Simulation summary

Calculations on gaseous POI2 (name: diiodooxophosphorus) with binary-encounter-Bethe (BEB) theory on Hartree-Fock orbitals with an ωB97M-V threshold (remark: not checked against measurements) yield an electron-impact TICS at 70 eV of 13.5 Å², an electron-impact TICS at 100 eV of 12.7 Å², an electron-impact TICS at 200 eV of 9.61 Å², an electron-impact TICS at 500 eV of 5.44 Å² and an electron-impact TICS at 1000 eV of 3.24 Å².
With binary-encounter-Bethe (BEB) theory on Hartree-Fock orbitals with an ωB97M-V threshold, we obtain for gaseous Se(vinyl)2 (name: divinylselenium) (remark: not checked against measurements) an electron-impact TICS at 70 eV of 13.7 Å², an electron-impact TICS at 100 eV of 13.0 Å², an electron-impact TICS at 200 eV of 10.0 Å², an electron-impact TICS at 500 eV of 5.76 Å² and an electron-impact TICS at 1000 eV of 3.46 Å².
With binary-encounter-Bethe (BEB) theory on Hartree-Fock orbitals with an ωB97M-V threshold, we obtain for gaseous MgH(vinyl) (name: hydrido(vinyl)magnesium) (remark: not checked against measurements) an electron-impact TICS at 70 eV of 8.59 Å², an electron-impact TICS at 100 eV of 8.01 Å², an electron-impact TICS at 200 eV of 6.00 Å², an electron-impact TICS at 500 eV of 3.37 Å² and an electron-impact TICS at 1000 eV of 2.00 Å².
Calculations on gaseous C6H6 (name: benzene) with binary-encounter-Bethe (BEB) theory on Hartree-Fock orbitals with an ωB97M-V threshold (remark: not checked against measurements) yield an electron-impact TICS at 70 eV of 12.7 Å², an electron-impact TICS at 100 eV of 12.3 Å², an electron-impact TICS at 200 eV of 9.78 Å², an electron-impact TICS at 500 eV of 5.72 Å² and an electron-impact TICS at 1000 eV of 3.47 Å².
Calculations on gaseous PCl2(NHtBu) (name: (tert-butylamino)dichlorophosphine) with binary-encounter-Bethe (BEB) theory on Hartree-Fock orbitals with an ωB97M-V threshold (remark: not checked against measurements) yield an electron-impact TICS at 70 eV of 21.3 Å², an electron-impact TICS at 100 eV of 20.7 Å², an electron-impact TICS at 200 eV of 16.3 Å², an electron-impact TICS at 500 eV of 9.48 Å² and an electron-impact TICS at 1000 eV of 5.72 Å².
With binary-encounter-Bethe (BEB) theory on Hartree-Fock orbitals with an ωB97M-V threshold, we obtain for gaseous InH2(OiPr) (name: dihydrido(isopropoxo)indium) (remark: not checked against measurements) an electron-impact TICS at 70 eV of 14.7 Å², an electron-impact TICS at 100 eV of 14.5 Å², an electron-impact TICS at 200 eV of 11.8 Å², an electron-impact TICS at 500 eV of 7.14 Å² and an electron-impact TICS at 1000 eV of 4.39 Å².
Calculations on gaseous GeCl2(PH3) (name: dichloro(phosphine)germanium) with binary-encounter-Bethe (BEB) theory on Hartree-Fock orbitals with an ωB97M-V threshold (remark: not checked against measurements) yield an electron-impact TICS at 70 eV of 14.5 Å², an electron-impact TICS at 100 eV of 13.6 Å², an electron-impact TICS at 200 eV of 10.2 Å², an electron-impact TICS at 500 eV of 5.72 Å² and an electron-impact TICS at 1000 eV of 3.40 Å².
With binary-encounter-Bethe (BEB) theory on Hartree-Fock orbitals with an ωB97M-V threshold, we obtain for gaseous ZnS (name: zinc monosulfide) (remark: not checked against measurements) an electron-impact TICS at 70 eV of 8.06 Å², an electron-impact TICS at 100 eV of 7.46 Å², an electron-impact TICS at 200 eV of 5.73 Å², an electron-impact TICS at 500 eV of 3.47 Å² and an electron-impact TICS at 1000 eV of 2.17 Å².
Calculations on gaseous WO (name: tungsten monoxide) with binary-encounter-Bethe (BEB) theory on Hartree-Fock orbitals with an ωB97M-V threshold (remark: not checked against measurements; Hartree-Fock's electronic state may differ from DFT's; a ground state's spin is unsure) yield an electron-impact TICS at 70 eV of 6.37 Å², an electron-impact TICS at 100 eV of 6.15 Å², an electron-impact TICS at 200 eV of 4.92 Å², an electron-impact TICS at 500 eV of 2.95 Å² and an electron-impact TICS at 1000 eV of 1.80 Å².
With binary-encounter-Bethe (BEB) theory on Hartree-Fock orbitals with an ωB97M-V threshold, we obtain for gaseous CoCl2(OMe2) (name: dichloro(dimethyl ether)cobalt) (remark: not checked against measurements; Hartree-Fock's electronic state may differ from DFT's) an electron-impact TICS at 70 eV of 15.7 Å², an electron-impact TICS at 100 eV of 15.5 Å², an electron-impact TICS at 200 eV of 12.8 Å², an electron-impact TICS at 500 eV of 7.79 Å² and an electron-impact TICS at 1000 eV of 4.82 Å².
Calculations on gaseous AlH2(nPr) (name: dihydrido(propyl)aluminium) with binary-encounter-Bethe (BEB) theory on Hartree-Fock orbitals with an ωB97M-V threshold (remark: not checked against measurements) yield an electron-impact TICS at 70 eV of 12.2 Å², an electron-impact TICS at 100 eV of 11.6 Å², an electron-impact TICS at 200 eV of 8.88 Å², an electron-impact TICS at 500 eV of 5.07 Å² and an electron-impact TICS at 1000 eV of 3.04 Å².
Calculations on gaseous WCl5(NHMe2) (name: pentachloro(dimethylamine)tungsten) with binary-encounter-Bethe (BEB) theory on Hartree-Fock orbitals with an ωB97M-V threshold (remark: not checked against measurements; its ionization threshold is unsure; Hartree-Fock's electronic state may differ from DFT's) yield an electron-impact TICS at 70 eV of 26.4 Å², an electron-impact TICS at 100 eV of 25.7 Å², an electron-impact TICS at 200 eV of 20.3 Å², an electron-impact TICS at 500 eV of 11.8 Å² and an electron-impact TICS at 1000 eV of 7.16 Å².
With binary-encounter-Bethe (BEB) theory on Hartree-Fock orbitals with an ωB97M-V threshold, we obtain for gaseous IrOI2 (name: diiodooxoiridium) (remark: not checked against measurements; Hartree-Fock's electronic state may differ from DFT's) an electron-impact TICS at 70 eV of 15.2 Å², an electron-impact TICS at 100 eV of 14.5 Å², an electron-impact TICS at 200 eV of 11.2 Å², an electron-impact TICS at 500 eV of 6.52 Å² and an electron-impact TICS at 1000 eV of 3.94 Å².
With binary-encounter-Bethe (BEB) theory on Hartree-Fock orbitals with an ωB97M-V threshold, we obtain for gaseous Sn(SiMe3)Cl3 (name: trichloro(trimethylsilyl)tin) (remark: not checked against measurements) an electron-impact TICS at 70 eV of 23.7 Å², an electron-impact TICS at 100 eV of 22.7 Å², an electron-impact TICS at 200 eV of 17.5 Å², an electron-impact TICS at 500 eV of 10.0 Å² and an electron-impact TICS at 1000 eV of 6.00 Å².
Calculations on gaseous BMe3(NH3) (name: amminetrimethylboron) with binary-encounter-Bethe (BEB) theory on Hartree-Fock orbitals with an ωB97M-V threshold (remark: not checked against measurements) yield an electron-impact TICS at 70 eV of 14.8 Å², an electron-impact TICS at 100 eV of 14.3 Å², an electron-impact TICS at 200 eV of 11.2 Å², an electron-impact TICS at 500 eV of 6.48 Å² and an electron-impact TICS at 1000 eV of 3.91 Å².
With binary-encounter-Bethe (BEB) theory on Hartree-Fock orbitals with an ωB97M-V threshold, we obtain for gaseous MoH2F2 (name: difluorodihydridomolybdenum) (remark: not checked against measurements; Hartree-Fock's electronic state may differ from DFT's; a ground state's spin is unsure) an electron-impact TICS at 70 eV of 6.58 Å², an electron-impact TICS at 100 eV of 6.80 Å², an electron-impact TICS at 200 eV of 5.94 Å², an electron-impact TICS at 500 eV of 3.80 Å² and an electron-impact TICS at 1000 eV of 2.39 Å².
Calculations on gaseous GaMe3(NCMe) (name: (acetonitrile)trimethylgallium) with binary-encounter-Bethe (BEB) theory on Hartree-Fock orbitals with an ωB97M-V threshold (remark: not checked against measurements) yield an electron-impact TICS at 70 eV of 18.9 Å², an electron-impact TICS at 100 eV of 18.3 Å², an electron-impact TICS at 200 eV of 14.6 Å², an electron-impact TICS at 500 eV of 8.75 Å² and an electron-impact TICS at 1000 eV of 5.38 Å².
With binary-encounter-Bethe (BEB) theory on Hartree-Fock orbitals with an ωB97M-V threshold, we obtain for gaseous TiF2(NMe2)2 (name: bis(dimethylamido)difluorotitanium) (remark: not checked against measurements; Hartree-Fock's electronic state may differ from DFT's) an electron-impact TICS at 70 eV of 19.0 Å², an electron-impact TICS at 100 eV of 19.2 Å², an electron-impact TICS at 200 eV of 16.1 Å², an electron-impact TICS at 500 eV of 9.85 Å² and an electron-impact TICS at 1000 eV of 6.08 Å².
With binary-encounter-Bethe (BEB) theory on Hartree-Fock orbitals with an ωB97M-V threshold, we obtain for gaseous Si(vinyl)Cl2 (name: dichloro(vinyl)silicon) (remark: not checked against measurements) an electron-impact TICS at 70 eV of 13.7 Å², an electron-impact TICS at 100 eV of 13.1 Å², an electron-impact TICS at 200 eV of 10.1 Å², an electron-impact TICS at 500 eV of 5.79 Å² and an electron-impact TICS at 1000 eV of 3.47 Å².
Calculations on gaseous SnH3(tBu) (name: (tert-butyl)trihydridotin) with binary-encounter-Bethe (BEB) theory on Hartree-Fock orbitals with an ωB97M-V threshold (remark: not checked against measurements) yield an electron-impact TICS at 70 eV of 15.7 Å², an electron-impact TICS at 100 eV of 15.0 Å², an electron-impact TICS at 200 eV of 11.5 Å², an electron-impact TICS at 500 eV of 6.60 Å² and an electron-impact TICS at 1000 eV of 3.96 Å².
Calculations on gaseous SCl3 (name: sulfur trichloride) with binary-encounter-Bethe (BEB) theory on Hartree-Fock orbitals with an ωB97M-V threshold (remark: not checked against measurements) yield an electron-impact TICS at 70 eV of 12.3 Å², an electron-impact TICS at 100 eV of 11.8 Å², an electron-impact TICS at 200 eV of 9.16 Å², an electron-impact TICS at 500 eV of 5.24 Å² and an electron-impact TICS at 1000 eV of 3.14 Å².
With binary-encounter-Bethe (BEB) theory on Hartree-Fock orbitals with an ωB97M-V threshold, we obtain for gaseous GaH2(NEtMe) (name: (ethylmethylamido)dihydridogallium) (remark: not checked against measurements) an electron-impact TICS at 70 eV of 14.1 Å², an electron-impact TICS at 100 eV of 13.8 Å², an electron-impact TICS at 200 eV of 11.1 Å², an electron-impact TICS at 500 eV of 6.67 Å² and an electron-impact TICS at 1000 eV of 4.13 Å².
With binary-encounter-Bethe (BEB) theory on Hartree-Fock orbitals with an ωB97M-V threshold, we obtain for gaseous Ru(OH)3 (name: trihydroxoruthenium) (remark: not checked against measurements; Hartree-Fock's electronic state may differ from DFT's) an electron-impact TICS at 70 eV of 9.59 Å², an electron-impact TICS at 100 eV of 9.86 Å², an electron-impact TICS at 200 eV of 8.53 Å², an electron-impact TICS at 500 eV of 5.38 Å² and an electron-impact TICS at 1000 eV of 3.36 Å².
With binary-encounter-Bethe (BEB) theory on Hartree-Fock orbitals with an ωB97M-V threshold, we obtain for gaseous PtBr3 (name: platinum tribromide) (remark: not checked against measurements; Hartree-Fock's electronic state may differ from DFT's) an electron-impact TICS at 70 eV of 16.1 Å², an electron-impact TICS at 100 eV of 15.4 Å², an electron-impact TICS at 200 eV of 11.9 Å², an electron-impact TICS at 500 eV of 6.89 Å² and an electron-impact TICS at 1000 eV of 4.15 Å².